(0001) surface of ruthenium, initially bare, with 5.3 oxygen atoms added per square nanometer, recoil ejection of Ru from the surface, kick along the outward normal to the Ru atom, which has 9 Ru-Ru and 2 Ru-O bonds to the surface and lies 1.21 Å below the highest atom, 0.76 nm² cell at 0 K, one trajectory after a recoil of 11.19 eV; r²SCAN molecular dynamics; sphere-integrated magnetic moment on the Ru after 13.1 fs 0.00 Bohr magnetons; sphere-integrated magnetic moment on the Ru after 24.27 fs 2.01 Bohr magnetons; sphere-integrated magnetic moment on the Ru after 38.78 fs 2.82 Bohr magnetons; sphere-integrated magnetic moment on the Ru after 51.82 fs 2.97 Bohr magnetons; sphere-integrated magnetic moment on the Ru after 69.2 fs 2.86 Bohr magnetons; sphere-integrated magnetic moment on the Ru after 87.2 fs 2.85 Bohr magnetons